Simulation summary

| formula | method | remark | result |
|---|---|---|---|
| amorphous Cu67W33 alloy | r2SCAN | a learned potential made the glass | mass density (ρ) 12.87 g/cm3; mean number of nearest neighbours 12.3; mean nearest-neighbour bond distance 2.658 Å; formation energy 0.327 eV/atom |
| a-In0.69Zn0.24Hf0.07O1.415 | r²SCAN+rVV10 | a learned potential made the glass | mass density (ρ) 6.953 g/cm3; Young's modulus 115 GPa; avg. CN of cations 5.42; mean nearest-neighbour bond distance 2.124 Å; formation energy -1.90 eV/atom |
| a-Ti0.59Hf0.21Sr0.13Ta0.07O1.905 | r²SCAN+rVV10 | a learned potential made the glass | mass density (ρ) 5.455 g/cm3; Young's modulus 103 GPa; avg. CN of cations 5.99; mean nearest-neighbour bond distance 2.085 Å; formation energy -3.41 eV/atom |
| a-Zr0.81Y0.19O1.905 | r²SCAN+rVV10 | a learned potential made the glass | mass density (ρ) 5.428 g/cm3; Young's modulus 132 GPa; avg. CN of cations 6.53; mean nearest-neighbour bond distance 2.163 Å; formation energy -3.71 eV/atom |
| a-In0.5Sn0.27Ga0.14Al0.09O1.635 | r²SCAN+rVV10 | a learned potential made the glass | mass density (ρ) 6.250 g/cm3; Young's modulus 111 GPa; avg. CN of cations 5.36; mean nearest-neighbour bond distance 2.067 Å; formation energy -1.92 eV/atom |
| a-Ag22As15In11Se52 | r²SCAN+rVV10 | a learned potential made the glass | mass density (ρ) 5.836 g/cm3; Young's modulus 29.6 GPa; mean nearest-neighbour bond distance 2.640 Å; formation energy -0.201 eV/atom |
| a-Ta0.9Si0.1O2.45 | r²SCAN+rVV10 | a learned potential made the glass | mass density (ρ) 6.895 g/cm3; Young's modulus 90.0 GPa; avg. CN of cations 5.41; mean nearest-neighbour bond distance 1.924 Å; formation energy -3.01 eV/atom |
| amorphous Co82Y18 alloy | r2SCAN | a learned potential made the glass | mass density (ρ) 7.517 g/cm3; mean number of nearest neighbours 12.1; mean nearest-neighbour bond distance 2.697 Å; formation energy 0.0198 eV/atom |
| a-As13Ge18Sb23Se8.3Te37.7 | a learned potential | - | mass density (ρ) 5.505 g/cm3; number density of atoms 31.43 atoms/nm³; mean number of nearest neighbours per atom 2.997 |
| a-Al0.63Y0.16Si0.14Hf0.07O1.605 | r²SCAN+rVV10 | a learned potential made the glass | mass density (ρ) 3.940 g/cm3; Young's modulus 129 GPa; avg. CN of cations 4.91; mean nearest-neighbour bond distance 1.921 Å; formation energy -3.33 eV/atom |
| amorphous B22Co68P10 alloy | r2SCAN | a learned potential made the glass | mass density (ρ) 7.850 g/cm3; mean number of nearest neighbours 11.6; mean nearest-neighbour bond distance 2.370 Å; formation energy -0.0716 eV/atom |
| a-Sn0.35Zn0.27Al0.25Ga0.13O1.54 | r²SCAN+rVV10 | a learned potential made the glass | mass density (ρ) 5.481 g/cm3; Young's modulus 122 GPa; avg. CN of cations 5.05; mean nearest-neighbour bond distance 1.976 Å; formation energy -2.09 eV/atom |